Formula	System	Theory	Remark	Relative energy ΔE (vs. monoclinic film) [meV per formula unit]
polar orthorhombic (Pca21) ZrO2 with Ge on 6.25% of the cation sites	clamped to the polar phase's (001) plane at +3% biaxial strain, in its own lowest orientation, one quasi-random Zr30Ge2O64 cell	r2SCAN+rVV10	not checked against measurements	56.4
antipolar Pbca-Hf0.5Zr0.5O2 with 6.25% of the host cations replaced by silicon	clamped to the polar phase's (001) plane at +1% biaxial strain, in its own lowest orientation, one quasi-random Hf15Zr15Si2O64 cell	PBEsol	not checked against measurements	88.4